Simulation summary

According to WC, Cu2HgSiSeTe3 in Cc, no. 9 (remark: doubtful: it includes the strain energy of another functional's geometry) has a relative energy taking the Cm atomic ordering with 67% unlike-species pairs as zero of 80.07 meV atom⁻¹.